Compound & Symmetry & Case & Theory & Remark & Computed bandgap energy [eV] & expt. \\
\hline
Sc$_3$SiSe & P2$_1$/m, monoclinic & - & DFT-r2SCAN & - & 0.00 & - \\
(10-10)-oriented YAgSn surface & P6$_3$mc, hexagonal & t$_{film}$ = 16.2 Å & DFT-PBEsol & - & 0.00 & - \\
(101)-oriented LuPb$_2$ surface & I4/mmm, tetragonal & t$_{film}$ = 10.9 Å & r2SCAN+SOC & - & 0.00 & - \\
(11-20)-oriented BaLa$_2$Pt surface & R-3m, rhombohedral & t$_{film}$ = 4.2 Å & DFT-PBEsol & - & 0.00 & - \\
MnCo$_2$Bi$_3$S$_6$ & C2/m, monoclinic & - & HISS & - & 0.00 & - \\
BaZnOS (barium zinc oxysulfide) & Pca2$_1$, orthorhombic & (100) surface plane, t$_{film}$ = 15.6 Å & DFT-HSE06 & - & 3.12 & bulk BaZnOS (orthorhombic): band gap 3.9 eV \\
TiNiGe & - & film, in (110) orientation,, thickness ≈ 8 Å, indices referred to the ordered cell, Si substituted for the outermost Ge & optB88-vdW & doubtful: the gap is so narrow that the bands may be crossed or inverted & 0.05 & - \\
Ca$_2$RuGa & R3m, rhombohedral & - & DFT-PBEsol & - & 0.00 & - \\
SrPb$_2$O$_2$BrCl & P-1, triclinic & - & revTPSS & - & 2.45 & - \\
(100)-oriented Cs$_2$MgCl$_4$ surface & I4/mmm, tetragonal & t$_{film}$ = 7.6 Å & DFT-HSE06 & - & 5.01 & - \\
Ni5PdFe2 & I4/mmm & - & DFT-HSE06 & - & 0.00 & - \\
GeBiGaTe$_4$ & C2/m, monoclinic & - & DFT-HSE06 & - & 0.00 & - \\